Computed values

Task: estimate the r2SCAN+U+rVV10 result for monoclinic Mn2As3O6Br in P2/c.
Answer: calculated Eg 2.93 eV

Q: What does r2SCAN meta-GGA give for Ta3Ge2 in P4/mbm?
A: The bulk modulus B is 204 GPa.

Q: What does r2SCAN+rVV10 give for a trigonal Nb2PtTe6(10-12) slab in P-31m (remark: perhaps lowered by a distortion)?
A: The surface energy γ is 0.25 J m-2.

Task: estimate the r2SCAN meta-GGA result for monoclinic Ca3Pt4Al7 in C2/m (remark: −3.31 eV on another face).
Answer: adsorption energy of OH relative to that of OOH at the r²SCAN level -3.685 eV

Task: estimate the DD-r2SCANH with spin-orbit coupling result for chalcopyrite cadmium silicon arsenide.
Answer: smallest vertical gap relative to the band gap Eg, both from DD-r2SCANH 0.00 eV

Q: What does r2SCAN+U give for NaMnCrF6 in P321?
A: The elongation of the equilibrium crystal shape is 1, the ECS flatness is 1.504, the percentage area of the main crystallographic form in the equilibrium habit is 53 %, the weighted surface energy of the Wulff shape is 0.61 J m-2, the formation energy E_f of 5 nm NPs is -2.982 eV atom⁻¹ and the sphericity of the Wulff shape is 0.91.

Q: What does r2SCAN meta-GGA give for monoclinic Mg6AgIn3 in P21/m?
A: The ρ_calc is 4.59 g/cm³, the energy relative to competing phases is 36 meV/atom, the cohesive energy is 2.14 eV atom⁻¹ and the D(EF) is 0.36 per eV per atom.

Q: What does r2SCAN meta-GGA give for rhombohedral Mg3MoO6 in R-3?
A: The ΔHf is -2.62 eV atom⁻¹.

Q: What does r2SCAN meta-GGA give for tetragonal La8InBi5 in I-4 (remark: 29% if the elements aren't told apart)?
A: The percentage area of the main crystallographic form in the equilibrium habit is 15 %.

Q: What does r2SCAN meta-GGA give for Zr4CuN2 in Cmcm?
A: The mean atomic volume is 15.3 Å^3/atom.

Task: estimate the r2SCAN meta-GGA result for the (011) surface of CaMg2Rh in Pnma.
Answer: surface energy γ 0.81 J m-2

Q: What does r2SCAN meta-GGA give for tetragonal NiGaAlO4 in P4122?
A: The total magnetic moment per atom is 0.00 μB per atom.